Simulation summary

At the HSE06 level, TlYO₂ in #166 shows a calculated least direct gap of 2.42 eV and a calculated band gap with spin-orbit coupling of 2.15 eV.
According to HSE06, ZnGe₂P₂ in #141 has a calculated least direct gap of 0.17 eV.
According to r2SCAN, NaTaS2 in P63/mmc has a calculated least direct gap of 1.59 eV.
According to HSE06, TiGe₂O₄ in #135 has a calculated least direct gap of 1.63 eV.
At the HSE06 level, K3(N3)S in Pnma shows a calculated least direct gap of 2.63 eV.
According to HSE06, Tl₃SbS₃ in #160 has a calculated least direct gap of 1.11 eV.
At the HSE06 level, KTaW₈Se₆S₁₂ in #194 shows a calculated least direct gap of 2.10 eV.
According to HSE06, Sr3Ti2Ta2O12 in Pn-3m has a calculated least direct gap of 3.53 eV, a density of 6.26 g/cm³ and an energy above competing phases of 32 meV/atom.